According to r2SCAN on HSE06 geometries, Si$_\text{Hf}$-Sc$_\text{Hf}$ in monoclinic HfO$_{2}$ (q = 0, S = 1/2, approximately C1 symmetry) (remark: a lower, rearranged state exists) has a summed spin population Σρ(Hf) of -0.02 electrons, a summed spin population Σρ(O) of 1.02 electrons, a summed spin population Σρ(Sc) of 0.00 electrons and a summed spin population Σρ(Si) of 0.00 electrons.
At the PBEsol level, random substitution of aluminum by fluorine in Al [Fm-3m, cubic] (defect-to-lattice-site ratio 5.8:100) (remark: many defects may have changed form on relaxing) shows a typical F–F NN distance of 3.29 Å, a typical distance d(F–Al) to the closest Al atom of 1.93 Å and a typical Al–Al NN distance of 2.78 Å.
At the BEEF-vdW on rev-vdW-DF2 geometries level, an ordered monolayer of the silanetriol C4H12O3Si (O-H* + R-Si(OH)3 → O-Si(OH)2R* + H2O, R = butyl) on 4H-SiC(0001), with one OH on each top Si atom (grafting density 3.49 molecules/nm², 2 per simulation cell) (remark: this kind of calculation missed its lab check; on the hexagonally stacked one of this polytype's two terraces; such changes were mostly too negative; the silanes aren't cross-linked; the uncoated slab has two close forms, which differ in work function) shows a work function change upon coating (vacuum level shift, no band bending) of -0.09 eV.
According to r2SCAN+rVV10 on rescaled r2SCAN geometries, one N atom captured by the Ir monovacancy in IrO$_{2}$ (iridium oxide) [P4$_{2}$/mnm, tetragonal] (1 O neighboring N, with off-lattice displacement of host O) (remark: not checked against measurements) has a ZPE-uncorrected E$_{bind}$(N_i–vacancy) with attraction taken as positive of 2.76 eV and a vacancy trap binding energy for the nitrogen interstitial (attraction positive, r2SCAN ZPVE included) of 2.74 eV.
According to ωB97M-V/SMD//B3LYP-D4, the scission by aqueous HF$_{2}$⁻ of the Ti–N bond in a TiF$_{3}$-NHTi(OH)$_{3}$ cluster modeling the oxidized surface of titanium nitride (extra explicit waters: 3, etchant: 1 M, path: new group binds to the metal first) (remark: this method missed its lab check; the change with temperature is unreliable; the metal has fewer neighbors than in many solids, so may react far more easily than its film; the metal may hold too few waters; ωB97M-V's barriers on metals are below measured ones; forms with a further bridge, which can be much lower, were left out) has a ΔG‡ at 80 °C (maximum rise in G from the reactants or any prior minimum) of 49.6 kJ/mol and a log10 of the reaction rate per bond in 1/s from the Eyring equation at 80 °C with 1 M etchant of 5.5.
At the r2SCAN level, the recoil ejection of F from the surface of Si(110) with singly terminated top-layer atoms (9.6 per nm² carrying F instead of H, any others keeping H) (F atom 0.05 Å below the topmost atom, with 1 F-Si bond to the surface, recoil along the outward surface normal, 1.25 nm² cell, 0 K) (remark: Bader's method divides the host's own bonds unreliably) shows an average QTAIM charge of the Si atoms directly bonded to it before the impulse of 0.91 e.
At the PBEsol on HSE06 geometries level, Zn on Al's site in wurtzite AlN [P63mc] (charge 0, spin 1/2, about C3v symmetry, nucleus: Al with 4 N at 1.89 to 1.90 Å, 4.91 Å from the atom with the most spin, mean of 3 alike) (remark: the isotropic part lacks core polarization) shows an isotropic component of the aluminum-27 hyperfine interaction of 0.97 MHz and a b(²⁷Al) = (A$_{∥}$ − A$_{iso}$)/2 of 1.31 MHz.
According to harmonic transition-state theory on r2SCAN+rVV10//rev-vdW-DF2, HCOOH(ads) → HCOO(ads) + H(ads) on Mo(321) at a PhEt precoverage of 1.2 nm⁻² (1.67 nm² cell, PhEt: ethylbenzene) (remark: the same calculation in rev-vdW-DF2 missed its lab check on clean surfaces' barriers) has a log10 of the rate constant of the forward reaction in s⁻¹ at 200 °C of 8.4, a log10 of the rate constant of the forward reaction in s⁻¹ at 300 °C of 9.2, a log10 of the rate constant of the forward reaction in s⁻¹ at 400 °C of 9.7 and a 300 °C reverse rate constant per site at unit coverages, log10(k/s⁻¹) of -4.3.
According to harmonic transition-state theory on optB88-vdW//rev-vdW-DF2, scission of surface-bound Al(CH$_{3}$)$_{3}$Cl into surface-bound Al(CH$_{3}$)$_{2}$Cl and CH$_{3}$ on W(110) (remark: the same calculation in rev-vdW-DF2 missed its lab check on barriers) has a 300 °C reverse rate constant per site at unit coverages, log10(k/s⁻¹) of 9.5.
According to ωB97M-V/SMD//B3LYP-D4 with no outer waters, aqueous [Hf(C6H4O2)(H2O)6]²⁺ (dodecahedral, singlet, ligand bound by 2 phenolic O; ligand, in any protonation state: catecholate) has a HOMO energy of -7.919 eV, an E$_{LUMO}$ (possibly a diffuse state) of 0.359 eV, a solvation free energy (continuum model) of -982.2 kJ/mol and a dipole moment relative to the centre of mass of 23.93 D.
According to HSE06 on r2SCAN+rVV10 geometries, vacancy-compensated layered hexagonal AlN (buckling fixed at zero, 12.5 cation% Mg, 4.17% of N sites vacant) (zero external stress, random alloy modelled by one Al$_{42}$Mg$_{6}$N$_{46}$ SQS) (remark: not checked against measurements) has a valence band offset relative to the wurtzite phase (anion-aligned) of 0.92 eV and a ΔE$_{c}$ relative to wurtzite (anion-aligned) of 0.16 eV.
At the r2SCAN level, an O atom (bonded to 2 Ga and 2 Zn; 3.98 Å from the defect) at an O vacancy with one H 2.8 Å away (charge -1; as H on metal; the missing O was bonded to 2 Ga and 1 Zn; the metals nearest to the vacant site are Ga at 1.5 Å, Zn at 1.9 Å, Ga at 2.1 Å, Zn at 3.3 Å and Ga at 3.4 Å) in amorphous Ga-Zn oxide (Ga:Zn = 1:1) (remark: such values missed their lab check; a learned potential made the glass; metals trap two of the electrons) shows a ¹⁷O quadrupole coupling C_Q (eQV_zz/h) of 2.96 MHz and an EFG tensor asymmetry of 0.63.
According to optB88-vdW//rev-vdW-DF2, the reaction NiCp(NO)* → Ni(cyclo[CCHCHCHCH])(NO)* + H* on Al/Ni-terminated NiAl(110) precovered with 12.8 Al per nm² (in-plane cell area 0.94 nm²) (remark: the same calculation in rev-vdW-DF2 missed its lab check on clean surfaces' barriers; the surface itself rearranges; the barrier may be too low, as DFT didn't follow the whole path) has an activation barrier relative to the adsorbed reactant of 1.74 eV and a TS energy vs. gas-phase reactant of -1.84 eV.
At the ωB97M-V/SMD//B3LYP-D4 level, the aqueous cleavage of the Si-N bond of Si(NH2)2(OH)-N(SiH3)2 (a cluster model of silicon nitride) by HF with H3PO4 (3 further explicit waters, etchant at 1 mol/L, its parts already together, associative path) (remark: this method missed its lab check; the change with temperature is unreliable; probably overstates the barrier, as another protonated group would leave first; ωB97M-V's Si-N barriers are far below those from measured etch rates) shows a ΔG‡ at 80 °C (maximum rise in G from the reactants or any prior minimum) of 45.1 kJ/mol, a log10 of the pseudo-first-order Eyring rate constant per bond in s⁻¹ at 80 °C and 1 mol/L preassociated etchant of 6.2, a ΔG‡ at 160 °C (maximum rise in G from the reactants or any prior minimum) of 47.2 kJ/mol and a log10 of the pseudo-first-order Eyring rate constant per bond in s⁻¹ at 160 °C and 1 mol/L preassociated etchant of 7.3.
At the r2SCAN on r2SCAN+rVV10 geometries level, a Si atom (in C4H12NSi; bonded to 2 H and N, and to Ge of the surface) of the adsorbed product of the step Ge-H* + SiH2(NEt2)2 → Ge-SiH2(NEt2)* + HNEt2 on Ge(100)-(2×1), with one H on each dimer atom (coverage 0.78 per nm²) (remark: the product may have lower forms) shows a Bader charge on Si in the ground state of 2.30 e, a Bader atomic charge q(Si) in the core-hole final state, hole charge counted of 1.50 e and a change in adsorbate Bader electron population from the ground state to the core-hole state (overestimates electron transfer) of 0.75.
According to LAK with a full core hole on r2SCAN geometries, an O atom (neighbours Ga at 1.86 Å (which has 4 O), In at 2.09 Å (5 O), Ga at 2.12 Å (5 O), In at 2.26 Å (6 O)) in amorphous oxide of In and Ga in the atomic ratio 1:2 (quenched structure 4, no defects, broadening of 1 eV, energy axis shifted so the ZnO peak matches experiment) (remark: such values missed their lab check; a learned potential made the glass) has an E$_{onset}$ (O K-edge, σ = 0.25 Mb) of 532.13 eV, a center of gravity of the O K-edge absorption from 528 to 548 eV of 538.81 eV, a position of the 1st of 4 absorption peaks at the O K edge of 533.5 eV, an O K-edge NEXAFS peak energy (2nd peak out of 4) of 536.7 eV, a photon energy at the 3rd of 4 O K-edge absorption maxima of 539.7 eV and a photon energy of the 4th of 4 absorption maxima at the oxygen K edge of 546.4 eV.
At the G0W0@ωB97X-D3(BJ)//ωB97X-D3(BJ) level, gaseous NiCl2(SMe2) (name: dichloro(dimethyl sulfide)nickel) (remark: not checked against measurements) shows an ionisation energy of occupied level 19, counted from the highest, degenerate levels grouped of 13.9 eV, an ionisation energy of occupied level 20, counted from the highest, degenerate levels grouped of 14.0 eV, an ionisation energy of occupied level 21, counted from the highest, degenerate levels grouped of 14.6 eV, an ionisation energy of occupied level 22, counted from the highest, degenerate levels grouped of 14.8 eV, an ionisation energy of occupied level 23, counted from the highest, degenerate levels grouped of 15.4 eV and an ionisation energy of occupied level 24, counted from the highest, degenerate levels grouped of 15.5 eV.
According to r2SCAN on HSE06 geometries, the Ir$_\text{Al}$ defect in sapphire (Al$_{2}$O$_{3}$) (charge +3, spin 3/2, about C3 symmetry, nucleus: O with 4 Al at 1.83 to 2.03 Å, 3.48 Å from the atom with the most spin, mean of 3 alike) has an electric quadrupole interaction constant eQV_zz/h of O-17 of 2.37 MHz and a Voronoi atomic spin population ρ of 0.021 electrons.
At the ωB97X-D3(BJ) level, the product complex (PC) of the gas-phase ligand-exchange reaction MoF$_{5}$ + Al(N(CH$_{3}$)$_{2}$)3 ⟶ Mo(N(CH$_{3}$)$_{2}$)F$_{4}$ + Al(N(CH$_{3}$)$_{2}$)2F (doublet state) shows a sum of atomic spin populations over the first reactant of 1.07.
At the HSE06 on r2SCAN geometries level, an O atom (bonded to 2 In and 1 Ga; 3.32 Å from the defect) at interstitial H (charge -1; as H on metal; nearest metals In at 1.9 Å, In at 2.1 Å, Ga at 2.8 Å, In at 3.0 Å and Ga at 3.0 Å) in amorphous phase of In-Ga-Zn-O with 1:4:1 cation stoichiometry (remark: such values missed their lab check; a learned potential made the glass; usually not the lowest form at this charge) shows a ¹⁷O quadrupole coupling C_Q (eQV_zz/h) of 5.99 MHz.
According to HSE06 ΔSCF on r2SCAN+rVV10 geometries, an S atom (bonded to 2 H, and to Zr of the surface; donating an H bond to O) of intact adsorbed H2S on clean (-111) face of ZrO$_{2}$ in the monoclinic phase (surface coverage 0.75 nm⁻²) (remark: not checked against measurements; at best metastable, as a reacted form is lower) has an E$_{B}$(S 2p3/2) − E$_{B}$(S 2p3/2 of S bonded to 2 H in gas-phase H$_{2}$S) of -1.37 eV.
According to r2SCAN+rVV10, the reaction HCl(g) → HCl(surface, split or whole) on diamond(111), with one H on each top C atom, after adsorbing 1.1 HCl per nm² (surface area of 0.88 nm² per cell) (remark: this method missed its lab check on metals; a rebuilt layer, which a real surface needn't reach) has a cumulative average reaction energy up to this coverage, starting from zero of 2.74 eV.
According to r2SCAN on HSE06 geometries, Ga$_\text{Si}$-Ga$_\text{Si}$ in α-quartz SiO$_{2}$ [P3$_{2}$21, trigonal] (charge -1, spin 1/2, about C1 symmetry, nucleus: Ga with 4 O at 1.78 to 1.90 Å, part of the defect, 1.9 Å from the atom with the most spin) (remark: the isotropic part lacks core polarization; in a test radical the isotropic part was over 25% off the all-electron value) has an isotropic hyperfine parameter a(⁶⁹Ga) of -87.2 MHz and a ⁶⁹Ga anisotropic hyperfine parameter b (A∥ = a + 2b) of 1.87 MHz.
At the RPBE//rev-vdW-DF2 level, the NbBr$_{5}$* → NbBr$_{4}$* + Br* step on Si-terminated NbSi$_{2}$(10-12) at a CH$_{3}$ precoverage of 6.5 nm⁻² (in-plane cell area 1.53 nm²) (remark: the barrier may be far too high, as the path may not begin at the reactant's lowest pose; the surface itself rearranges; the layer rearranges into a higher form than its reference, and a lower one may exist; may include a further rebuilding of the surface; only an estimate, as no saddle converged; it binds differently on the clean surface) shows a TS energy shift, covered minus clean surface, gas-referenced of 3.99 eV.